Simulation summary

Calculations on the (0 0 1) facet of Cs<sub>2</sub>VF<sub>4</sub> [I4/mmm] (film 7.3 angstroms in thickness) with vdW-DF2 (remark: not the ground state) yield a work function φ of 1.84 eV.
Calculations on a neutral vacant Ag site (site 3 of 3) in Ag<sub>2</sub>SnSe<sub>3</sub> [Fdd2] (supercell size: 24 atoms, reference: pure elements) with PET-OMat-S (machine-learned potential) yield a defect formation energy of 0.66 eV.
Calculations on Pd8Te [I4/mmm] with PET-MAD-S 1.6 (machine-learned potential) yield a C<sub>44</sub> of 44.18 GPa, a VRH Poisson's ratio of 0.410, an aggregate compressional wave velocity V<sub>P</sub> of 4.129 km/s, a transverse acoustic velocity v<sub>T</sub> in polycrystalline form of 1.615 km/s and a Debye characteristic temperature from elastic data of 218.5 K.
With vdW-DF-C09, we obtain for a sheet of TiS2I2 an electron affinity (EA) of 4.93 eV.
Calculations on Zn substituting for Si in Y2PtSi3 [P6/mmm] (1 in 12) with optB88-vdW yield a N(E) within ~0.4 eV of E<sub>F</sub> of 0.378 states/eV per atom.
Calculations on a neutral vacant Ag site (14-fold site) in Mg<sub>4</sub>Ag<sub>3</sub>Ge [R-3m] (32-atom simulation cell) with r2SCAN yield an average nearest-neighbor outward relaxation at the defect site of -0.027 Å and a greatest distance moved by any host atom of 0.162 Å.
With r²SCAN+rVV10, we obtain for a Ge-for-C substitution in SrMgC<sub>2</sub>O<sub>6</sub> [R-3] (1 out of 8) a theoretical largest gap near E<sub>F</sub> of 4.665 eV and a theoretical energy of the lowest unoccupied state relative to the highest occupied state of 4.665 eV.
Calculations on a neutral vacant C site (site 4 of 4) in Hf<sub>6</sub>NbC<sub>7</sub> [R-3m] (42-atom simulation cell) with PBEsol yield a N(E) within ~0.4 eV of E<sub>F</sub> of 0.212 states/eV per atom.
With r2SCAN, we obtain for the (101) surface of PtNi5 [P4/mmm] (12.5 Å film) a work function φ of 4.50 eV.
With MS1, we obtain for neutral C in an interstitial position in CuAl<sub>7</sub> [P1] (32-atom supercell, Cu-rich conditions) (remark: doubtful: it includes the strain energy of another functional's geometry) a defect formation energy of 1.23 eV.
With r2SCAN, we obtain for the (11-20) facet of Pd<sub>2</sub>Te<sub>3</sub> [R-3m] (film 8.1 angstroms in thickness) a surface energy per unit area of 0.61 J m⁻².
With PBEsol, we obtain for Y<sub>3</sub>RhAg<sub>2</sub>Ga<sub>3</sub> [P-62m] a Debye characteristic temperature from elastic data of 236.9 K.
Calculations on the (11-20) surface of La2RuSi [R3m] (10.4 Å film) with r2SCAN yield a work function φ of 3.01 eV.
Calculations on a neutral Ti-on-Pt antisite defect in Ti<sub>3</sub>Pt<sub>2</sub>NiSi<sub>3</sub> [Imm2] (supercell size: 36 atoms, reference: pure elements) with vdW-DF-C09 (remark: doubtful: it includes the strain energy of another functional's geometry) yield a defect formation energy of 4.92 eV.
Calculations on a Cd-for-Bi substitution (site 1 of 2) in Bi<sub>2</sub>InSb<sub>3</sub>Te<sub>9</sub> [P3m1] (1 out of 6) with r²SCAN+D3(BJ) yield an a of 4.297 Å, a cell length c of 30.81 Å, an average bond length at the dopant site (6 nearest neighbors) of 3.063 Å and a ΔV<sub>atom</sub>/V<sub>atom</sub> of -1.312 %.
With HSE06, we obtain for the (1 1 0) facet of MgZnTe<sub>2</sub> [I-42d] (film 20.0 angstroms in thickness) a surface energy per unit area of 0.31 J m⁻².
Calculations on the (1 1 0) facet of MoPt<sub>3</sub> [Pmmm] (film 4.5 angstroms in thickness) with HSE06 yield a N(E) within ~0.2 eV of E<sub>F</sub> of 0.558 states/eV per atom.
With HSE12s, we obtain for the (0 1 0) facet of GeSiCSn [Pmm2] (film 16.9 angstroms in thickness) (remark: doubtful) a N(E) within ~0.2 eV of E<sub>F</sub> of 0.202 states/eV per atom.
Calculations on Sr<sub>3</sub>Nb<sub>2</sub>O<sub>8</sub> [R-3m] with LDA yield a V/N of 14.7 Å³ per atom.
Calculations on EuMgBi<sub>2</sub> [Fmmm] with HSEsol yield a magnetization M of 1.75 Bohr magnetons per atom.
Calculations on a Zn-for-Si substitution in TaNiSi [R-3m] (1 out of 8) with r2SCAN yield an a of 3.892 Å, a cell length c of 20.77 Å, an average bond length at the dopant site (4 nearest neighbors) of 2.455 Å and a ΔV<sub>atom</sub>/V<sub>atom</sub> of 0.860 %.
Calculations on the (1 0 1) facet of YbPb [P4/mmm] (film 5.5 angstroms in thickness) with PBEsol (remark: doubtful) yield a N(E) within ~0.2 eV of E<sub>F</sub> of 2.090 states/eV per atom.
Calculations on Sr<sub>3</sub>SiN<sub>3</sub> [R-3] with MACE-MPA-0 (machine-learned potential) yield a V/N of 18.3 Å³ per atom.
With r²SCAN+D3(BJ)-ATM, we obtain for InGaS<sub>2</sub>Se [Cmc2<sub>1</sub>] a conduction-band effective mass of 0.21 m_0.